Al_W–V_Se complex in free-standing monolayer 2H-WSe2 by HSE06 (remark: such sites, shapes and spins missed their lab check) -> net magnetic moment from spin at q = -1 0.0 μB, d_min(Al–Se) in charge state -1 2.42 Å, Bader partial charge on the Al atom, cell charge -1 2.23 e, net magnetic moment from spin at q = -2 1 μB, d_min(Al–Se) in charge state -2 2.42 Å, Bader partial charge on the Al atom, cell charge -2 2.24 e